Task: estimate the SevenNet-l3i5 (machine-learned potential) result for Au8PbGe3 [P-4m2] (remark: doubtful: the cell and its end members may not have kept one structure).
Answer: energy of mixing ΔE$_{mix}$ (reference states: Au$_2$Pb and Au$_2$Ge, both in space group Fd$\bar{3}$m) -32.54 meV per atom